formula, symmetry, functional, result
Ca2CrN3, P-1, DFT-r2SCAN, stiffness coefficient c11 134 GPa; stiffness coefficient c12 67.9 GPa; stiffness coefficient c13 74.5 GPa; stiffness coefficient c22 232 GPa; stiffness coefficient c23 75.9 GPa; stiffness coefficient c33 223 GPa
Y7CoI12, R-3, r2SCAN+rVV10, stiffness coefficient c11 45.0 GPa; stiffness coefficient c12 13.2 GPa; stiffness coefficient c13 10.8 GPa; stiffness coefficient c33 37.2 GPa; stiffness coefficient c44 13.6 GPa; stiffness coefficient c14 2.6 GPa
Sc7Au3N2, Cmmm, DFT-r2SCAN, stiffness coefficient c44 70.5 GPa; stiffness coefficient c55 74.0 GPa; stiffness coefficient c66 85.2 GPa
Ba2HfSnO6, Fm-3m, DFT-r2SCAN, stiffness coefficient c11 309 GPa; stiffness coefficient c12 94.6 GPa; stiffness coefficient c44 101 GPa
Ca3CuAu, C2/m, DFT-r2SCAN, stiffness coefficient c11 49.1 GPa; stiffness coefficient c12 30.2 GPa; stiffness coefficient c13 18.6 GPa; stiffness coefficient c22 50.4 GPa; stiffness coefficient c23 32.6 GPa; stiffness coefficient c33 54.9 GPa
tricalcium tungstate, R-3, DFT-r2SCAN, stiffness coefficient c11 205 GPa; stiffness coefficient c12 74.7 GPa; stiffness coefficient c13 87.0 GPa; stiffness coefficient c33 163 GPa; stiffness coefficient c44 48.6 GPa; stiffness coefficient c14 -0.1 GPa
C-type cerous oxide, -, r2SCAN+U, stiffness coefficient c11 171 GPa; stiffness coefficient c12 97.0 GPa; stiffness coefficient c44 51.0 GPa
Pd5AgS, P4/mmm, DFT-r2SCAN, stiffness coefficient c11 201 GPa; stiffness coefficient c12 153 GPa; stiffness coefficient c13 116 GPa; stiffness coefficient c33 224 GPa; stiffness coefficient c44 31.0 GPa; stiffness coefficient c66 80.5 GPa
NiSeO2, P1, r2SCAN+U, stiffness coefficient c45 -2.2 GPa; stiffness coefficient c46 2.2 GPa; stiffness coefficient c56 -5.1 GPa
Ni3Mo2O8(SeO3), P-1, r2SCAN+U, stiffness coefficient c24 5.2 GPa; stiffness coefficient c25 3.7 GPa; stiffness coefficient c26 3.3 GPa; stiffness coefficient c34 14.3 GPa; stiffness coefficient c35 13.4 GPa; stiffness coefficient c36 0.4 GPa
Cr2Pt6B, Fm-3m, DFT-r2SCAN, stiffness coefficient c11 292 GPa; stiffness coefficient c12 186 GPa; stiffness coefficient c44 50.1 GPa
Co2MnSe6, C2/m, r2SCAN+rVV10, stiffness coefficient c11 50.3 GPa; stiffness coefficient c12 26.3 GPa; stiffness coefficient c13 32.4 GPa; stiffness coefficient c22 118 GPa; stiffness coefficient c23 34.4 GPa; stiffness coefficient c33 108 GPa
Na2SrVO(PO4)2, Pnma, r2SCAN+U, stiffness coefficient c44 46.8 GPa; stiffness coefficient c55 55.3 GPa; stiffness coefficient c66 48.3 GPa
ordered Ba0.75Sr0.25Ag, Pmm2, DFT-r2SCAN, stiffness coefficient c11 37.1 GPa; stiffness coefficient c12 20.4 GPa; stiffness coefficient c13 16.0 GPa; stiffness coefficient c22 41.2 GPa; stiffness coefficient c23 18.8 GPa; stiffness coefficient c33 30.6 GPa
SrAgAuZn2, Imm2, DFT-r2SCAN, stiffness coefficient c11 79.8 GPa; stiffness coefficient c12 46.9 GPa; stiffness coefficient c13 61.1 GPa; stiffness coefficient c22 78.9 GPa; stiffness coefficient c23 61.5 GPa; stiffness coefficient c33 92.1 GPa
Rb3CdB5O10, P21/c, DFT-r2SCAN, stiffness coefficient c11 44.6 GPa; stiffness coefficient c12 23.3 GPa; stiffness coefficient c13 29.0 GPa; stiffness coefficient c22 36.7 GPa; stiffness coefficient c23 25.2 GPa; stiffness coefficient c33 53.1 GPa